{"compound": "β-Ga2O3 (C2/m) with 4.17% Nb occupancy of the Ga sublattice (N_Nb = 1.6×10²¹ cm⁻³)", "system": "dopants: neutral and periodic, site neighbors: 6 O, lattice: undoped r2SCAN, site symmetry: m, SOC: off", "method": "r²SCAN", "remark": "not checked against measurements; dopant states pin the Fermi level, so the carrier count is an estimate", "mean energy of the minority-spin Nb d level in the conduction band (above the valence band edge) [eV]": 5.47, "bottom of the minority-spin Nb d level in the conduction band (above the valence band edge) [eV]": 5.13, "top of the minority-spin Nb d level in the conduction band (above the valence band edge) [eV]": 5.88, "electron occupancy of the spin-down (minority) Nb d level in the conduction band [%]": 0.0, "share on Nb of the minority-spin Nb d level in the conduction band [%]": 64}
{"compound": "aqueous cleavage of the Si-O bond of SiH2(OSiH3)-OSiH3 (a cluster model of hydrogen silsesquioxane) by acid hydrolysis with H3O⁺", "system": "1 M etchant, 3 more waters treated explicitly, associative channel", "method": "ωB97M-V/SMD//B3LYP-D4", "remark": "this method missed its lab check; probably too high, as the hydronium must stay beside the bond", "activation free energy at 25 °C (largest rise from the reactants or any earlier minimum) [kJ mol⁻¹]": 81.5, "common logarithm of the transition-state theory (TST) rate per bond per second in 1 molar etchant at 25 °C": -1.5, "log_10 of the second-order transition-state theory rate constant per bond in M⁻¹ s⁻¹ (25 °C, dilute limit)": -1.5}
{"compound": "clean amorphous InGaZnO4 with adsorbed SiH3(NiPr2)", "system": "molecular adsorption, coverage 0.86 nm⁻²", "method": "HSE06-D3//r2SCAN+rVV10", "remark": "not checked against measurements; partly dissociated, with a bond stretched by over 18%; one small patch, and a learned potential made the glass; at best metastable, as a reacted form is lower in r2SCAN+rVV10; a bond of the surface opens", "electronic adsorption energy ΔE_ads, exothermic negative [eV]": -1.81}
{"compound": "In-Ga-O in the amorphous phase (In:Ga at. ratio 1:2)", "system": "O atom (neighbours Ga at 1.86 Å (which has 4 O), Ga at 1.88 Å (5 O), In at 2.14 Å (5 O); 2.71 Å from the defect) at an O vacancy (charge +1; the missing O was bonded to 2 In and 1 Ga; nearest metals Ga at 1.7 Å, In at 2.0 Å, In at 2.3 Å, Ga at 3.4 Å and Ga at 3.4 Å)", "method": "LAK on r2SCAN geometries", "remark": "a learned potential made the glass; this form is never the stable one in HSE06", "N_s↑ − N_s↓ in the atom's PAW sphere [electrons]": 0.006, "spin-up minus spin-down p occupancy of the atom's PAW sphere [electrons]": 0.041}
{"compound": "rutile SnO2", "space_group": "P42/mnm", "system": "F on O's site next to a vacancy of Sn, charge -2, spin 1/2, about C1 symmetry, nucleus: Sn with 6 O at 1.97 to 2.10 Å, 5.05 Å from the atom with the most spin", "method": "r2SCAN on HSE06 geometries", "spin density integrated over the atom's Voronoi cell [electrons]": 0.000}
{"compound": "amorphous Al2O3 with 7.2 OH per 100 Å² of surface", "system": "reaction AlMe3 → AlMe2* + Me* (AlMe3 = trimethylaluminium) at a full inhibitor layer of aniline (bound by aniline + OH* → C6H6N* + H2O; 4.5 per nm²), lateral cell area: 1.11 nm²", "method": "r2SCAN+rVV10", "remark": "not checked against measurements; in the adsorbed product the ligand only bridges to the surface; one patch of a glass that a learned potential made; the slab has a lower form", "ΔE_r for forming the adsorbed products from the non-interacting reactants [eV]": 1.39}
{"compound": "4H-SiC (P63mc) with As on 6.25% of the Si sites (3.0×10²¹ cm⁻³)", "system": "periodic array of neutral dopants, site beside 4 C (quasi-cubic), at the undoped r2SCAN lattice, site symmetry 3m, no spin-orbit coupling", "method": "r²SCAN", "remark": "not checked against measurements; another form is close in energy, and other methods may prefer it", "doped-to-undoped band velocity ratio at the Fermi surface, corrected for supercell band folding": 0.98, "Bloch character of the unfolded band at the Fermi energy [%]": 85, "As band character at E_F [%]": 18, "fraction of the band on the replaced host atom prior to doping, at the Fermi surface [%]": 4.5}
{"compound": "reaction (EtCp)* → cyclo[C(CHCH3)CHCHCHCH]* + H* on Si-terminated CoSi2(111)", "method": "harmonic transition-state theory on r2SCAN+rVV10//rev-vdW-DF2", "remark": "the same calculation in rev-vdW-DF2 missed its lab check on barriers; the barrier may be too low, as DFT didn't follow the whole path", "200 °C forward rate constant, log10(k/s⁻¹)": 4.1, "300 °C forward rate constant, log10(k/s⁻¹)": 5.6, "400 °C forward rate constant, log10(k/s⁻¹)": 6.6, "log10 of the backward rate constant in site⁻¹ s⁻¹ at 300 °C and unit coverages": 3.5}
{"compound": "free-standing (011) slab of polar orthorhombic (Pca21) Hf0.5Zr0.5O2 with 8 cation layers", "system": "P ∥ c, alternating Hf/Zr planes, 1 H2O(ads) per face and 1 H⁺ moved (P+ face → P− face) per 37 Å²", "method": "r2SCAN+rVV10", "remark": "not checked against measurements", "polar displacement at the film center normalized to the bulk value (along the bulk polar direction) [%]": 106, "magnitude of the in-plane cation–anion polar displacement at the film center [angstrom]": 0.216, "out-of-plane cation displacement relative to the anions at the slab centre (towards the positive face) [angstrom]": 0.219}
{"compound": "Ge(100)-(2×1), with one Br on each dimer atom", "system": "etch step (*Ge)2GeBr2 → the surface without it + GeBr2(g) (GeBr2 leaving; once the site has reacted with 1 Br2), 1.28 nm² cell", "method": "HSE06-D3(BJ)//r2SCAN+rVV10", "remark": "r2SCAN+rVV10 missed its lab check on desorption; includes the strain of a crowded layer", "reaction energy for infinitely separated products [eV]": 0.83}
{"compound": "bare tungsten(110)", "system": "reaction Hf(NMe2)4 → Hf(NMe2)3* + NMe2* (Hf(NMe2)4 = tetrakis(dimethylamido)hafnium) at a full inhibitor layer of butylamine (bound by BuNH2 → C4H10N* + ½ H2; 6.1 per nm²), less one molecule per cell,, cell footprint 1.48 nm², gas pressure set to 10 Pa", "method": "transition-state theory on rev-vdW-DF2//r2SCAN+rVV10", "remark": "not checked against measurements; from a constrained structure, not a true saddle; with estimated vibrations", "log10[k(250 °C)/s⁻¹] for the adsorbed precursor state reacting": -56.6}
{"compound": "aqueous-phase conversion of [In(H2O)6]³⁺ to [In(C2H4NO2)(H2O)4]²⁺ by uptake of C2H4NO2⁻ and loss of 2 H2O", "system": "ligand, in any protonation state: acetohydroxamate", "method": "r2SCAN-D4/SMD//B3LYP-D4 with 12 explicit outer waters", "remark": "the same calculation in ωB97M-V/SMD missed its lab check; the method's mean absolute error on like measurements is 1.9 log units", "log10 of the complex formation constant at 25 °C": 10.9}
{"compound": "cubic diamond (C)", "system": "La substitutional, charge state -1", "method": "r²SCAN", "lanthanum–carbon distance for the 4 closest carbon neighbors [angstrom]": 2.05, "La–C bond-stretching force constant (4 nearest C neighbours) [eV/Å²]": 22.1}
{"compound": "amorphous InGaZnO_x (In/Ga/Zn molar ratio 1/1/4)", "system": "Zn atom (bonded to 4 O; 3.80 Å from the defect) at an O vacancy holding two H (charge 0; as two H on metals; the missing O was bonded to 2 Ga and 1 Zn; nearest metals Zn at 1.9 Å, Ga at 1.9 Å, Ga at 2.1 Å, Ga at 3.0 Å and Ga at 3.1 Å)", "method": "LAK on r2SCAN geometries", "remark": "such values missed their lab check; a learned potential made the glass; includes a lasting rearrangement of the glass", "⁶⁷Zn quadrupole coupling constant (C_Q) [MHz]": 15.5}
{"compound": "Si0.5Ge0.5(100)(2×1) surface with one hydrogen atom bonded to each end of every dimer", "system": "O atom (in C2H5O; bonded to C, and to Si of the surface) of reacted MeCHO (turned into C2H5O (with H from the slab, on Si)), adsorbate coverage of 0.82 per nm²", "method": "r2SCAN on r2SCAN+rVV10 geometries", "remark": "one random arrangement of the alloy; other products may be lower", "Bader atomic charge q(O) in the electronic ground state [e]": -1.39, "Q_Bader of O (final state, incl. core-hole charge) [e]": -0.81, "Bader electrons gained by the adsorbate upon core-hole creation (overestimates the charge transfer)": 0.22}
{"compound": "the gas-phase dissociative ionization e⁻ + HfCl4 → HfCl3 + Cl⁺ + 2 e⁻", "method": "CCSD(T)//ωB97X-D3(BJ)", "remark": "not checked against measurements", "thermodynamic threshold energy at 0 K [eV]": 18.10}